Calculated properties

1. Mg$_{6}$Ir$_{2}$Ag (0001) surface (P$\bar{3}$m1), 8.5 Å thick film: TASK E$_{vac}$ − E$_{F}$ 2.94 eV